Computed values

1. Ba3PtIn3 (space group No. 12): DFT-r2SCAN resistivity times mean free path along worst axis 69.7 ×10⁻¹⁶ Ω m²
2. Hf2FeRh (space group No. 123): DFT-r2SCAN resistivity times mean free path along worst axis 14.4 ×10⁻¹⁶ Ω m²
3. VRu3Si (space group No. 63): DFT-r2SCAN resistivity times mean free path along worst axis 55.3 ×10⁻¹⁶ Ω m²
4. Mg4Pd5Ag (space group No. 123): DFT-r2SCAN resistivity times mean free path along worst axis 19.9 ×10⁻¹⁶ Ω m²
5. Ta2NbRh3 (space group No. 123): DFT-r2SCAN resistivity times mean free path along worst axis 7.61 ×10⁻¹⁶ Ω m²
6. MnRhPtIn (space group I-4m2): DFT-r2SCAN resistivity times mean free path along worst axis 40.2 ×10⁻¹⁶ Ω m²
7. Cu6AuGa2 (space group No. 71): DFT-r2SCAN resistivity times mean free path along worst axis 12.5 ×10⁻¹⁶ Ω m²
8. Y2Ru3Ir (space group No. 166): DFT-r2SCAN resistivity times mean free path along worst axis 24.4 ×10⁻¹⁶ Ω m²
9. Rh5Ir7 (space group C2/m): DFT-r2SCAN resistivity times mean free path along worst axis 7.50 ×10⁻¹⁶ Ω m²
10. La3Ni4Ge2 (space group C2/m): DFT-r2SCAN resistivity times mean free path along worst axis 45.8 ×10⁻¹⁶ Ω m²
11. Ba6PtAu2S (space group No. 146): DFT-r2SCAN resistivity times mean free path along worst axis 92.3 ×10⁻¹⁶ Ω m²
12. ScPt2Sn (space group Pmmn): DFT-r2SCAN resistivity times mean free path along worst axis 24.3 ×10⁻¹⁶ Ω m²
13. AgZn6Ga8 (space group No. 148): DFT-r2SCAN resistivity times mean free path along worst axis 12.1 ×10⁻¹⁶ Ω m²
14. Y2CoRhGa4 (space group No. 38): DFT-r2SCAN resistivity times mean free path along worst axis 25.9 ×10⁻¹⁶ Ω m²
15. Mn7GaN2 (space group P4/mmm): DFT-r2SCAN resistivity times mean free path along worst axis 38.3 ×10⁻¹⁶ Ω m², spin polarisation of current 19 %
16. U2Co2In (space group No. 127): DFT-r2SCAN resistivity times mean free path along worst axis 16.6 ×10⁻¹⁶ Ω m², spin polarisation of current -46 %
17. ScGa2Sn (space group No. 123): DFT-r2SCAN resistivity times mean free path along worst axis 9.77 ×10⁻¹⁶ Ω m²
18. CuTeSe4 (space group No. 13): r2SCAN+rVV10 resistivity times mean free path along worst axis 52.2 ×10⁻¹⁶ Ω m²
19. Rh3CuB2 (space group No. 12): DFT-r2SCAN resistivity times mean free path along worst axis 23.2 ×10⁻¹⁶ Ω m²
20. NbWB (space group Cmcm): DFT-r2SCAN resistivity times mean free path along worst axis 16.6 ×10⁻¹⁶ Ω m²
21. BaMgPd (space group Pnma): DFT-r2SCAN resistivity times mean free path along worst axis 32.3 ×10⁻¹⁶ Ω m²
22. V2IrC (space group No. 194): DFT-r2SCAN resistivity times mean free path along worst axis 13.9 ×10⁻¹⁶ Ω m²
23. Pt5InP (space group No. 123): DFT-r2SCAN resistivity times mean free path along worst axis 34.2 ×10⁻¹⁶ Ω m²
24. Ti5In6 (space group No. 71): DFT-r2SCAN resistivity times mean free path along worst axis 57.7 ×10⁻¹⁶ Ω m²